Simulation summary

DFT-r2SCAN gives Ba₆Au₅Sn (Immm) an interband ε2 (3 eV) of 4.4 and an interband ε2 (5 eV) of 5.8.
r2SCAN+U gives Li₄CoSnO₆ (C2) a hole mass (along b) of 3.2 m_e, a hole mass (at 18° from the normal to the ab plane) of 3.5 m_e and a hole mass (at 18° from a) of 20 m_e.